Simulation summary

Compound & System & Functional & Remark & Substitution energy [eV] \\
\hline
3R-CuInO2 & cobalt on the indium site, 1 in every 7 substituted & GGA-PBE & - & 2.26 \\
trigonal K1.5Na0.5CrO4 & strontium on the potassium site (14-fold site), 1 in every 6 substituted & GGA-PBEsol & doubtful: it includes the strain energy of another functional's geometry & -1.41 \\